1. scandium nickel carbide (Sc₄NiC₂) (space group No. 63): DFT-r2SCAN formation energy from the elements -0.47 eV atom⁻¹
2. Tl₆O₂Se (space group No. 157): r2SCAN with spin–orbit coupling valence-band spin-splitting energy 0.00 meV, valence-band spin-splitting coefficient α 0.13 eV Å, conduction-band spin splitting Δ_c 0.00 meV, coefficient α of the linear-in-k spin splitting in the conduction band 0.20 eV Å
3. Re₂Th₂Si₂C (space group No. 12): DFT-r2SCAN stiffness matrix element C11 201 GPa, stiffness matrix element C12 119 GPa, stiffness matrix element C13 82.6 GPa, stiffness matrix element C22 285 GPa, stiffness matrix element C23 81.3 GPa, stiffness matrix element C33 263 GPa
4. C₂₀H₂₀Br₄O₈ (space group No. 2): r2SCAN+rVV10 n-type DOS effective mass 4.9 m_0, N_C (300 K) 2.8e+20 cm^-3, energy distance from the lowest conduction band to the next 2.33 eV, m_h 3.4 m_0, density of states effective mass of holes 4.6 m_0, effective valence band density of states (300 K) 2.5e+20 cm^-3
5. CaMn2O6 (space group C2/m): r2SCAN+U mean atomic volume 11.8 Å³/atom
6. MgPdPtCu intermetallic (space group No. 216): DFT-r2SCAN mean atomic volume 14.2 Å³/atom
7. VO2F (space group Cc): DFT-r2SCAN mean V Bader volume 6.5 Å³, mean O Bader volume 14.6 Å³, mean F Bader volume 13.3 Å³
8. C₅H₈N₄O₃ (space group No. 4): r2SCAN+rVV10 pressure derivative of the band gap -146 meV/GPa, calculated hydrostatic deformation potential of the gap (dE_g/dlnV) 2.11 eV, calculated slope of the minimum direct gap vs. ln(V/V_0) 2.34 eV, modulus of hydrostatic compression 14.5 GPa
9. barium lead chloride (BaPb₃Cl₈) (space group No. 139): r2SCAN+rVV10 n-type DOS effective mass 0.50 m_0, N_C (300 K) 8.9e+18 cm^-3, energy distance from the lowest conduction band to the next 0.60 eV, m_h 1.5 m_0, density of states effective mass of holes 2.3 m_0, effective valence band density of states (300 K) 9e+19 cm^-3
10. lithium yttrium protactinium sulfide (Li₂Y₂PaS₆) (space group No. 12): DFT-r2SCAN mean net atomic charge of Li from Bader analysis 0.91 e, mean net atomic charge of Y from Bader analysis 2.02 e, mean net atomic charge of Pa from Bader analysis 2.23 e, mean net atomic charge of S from Bader analysis -1.35 e
11. Mn2RhSi (space group I-4m2): DFT-r2SCAN Re(ε) at 633 nm 8.4, ε″(633 nm) 26
12. copper zirconium tungsten sulfide (Cu₆ZrWS₈) (space group No. 216): r2SCAN shifted to the HSE06 gap absorption coefficient at 589 nm from direct transitions 0.00 per μm, theoretical maximum power conversion efficiency of a 0.5 μm thick solar cell from direct absorption 10.6 %
13. Er₄O₃Br₄ (space group No. 25): r2SCAN+rVV10 electron effective mass along [100] 0.75 m_0, m_e* along b 0.84 m_0, electron effective mass along the c axis 0.93 m_0
14. Y(CN2)F (space group Cmcm): DFT-r2SCAN calculated E_g 3.29 eV
15. potassium sodium thorium fluoride (KNa₂ThF₈) (space group No. 119): DFT-r2SCAN mean K Bader volume 17.2 Å³, mean Na Bader volume 8.7 Å³, mean Th Bader volume 17.2 Å³, mean F Bader volume 16.0 Å³
16. La₄Rh₃Au intermetallic (space group No. 25): DFT-r2SCAN average imaginary part of the interband relative permittivity (800–2500 nm) 28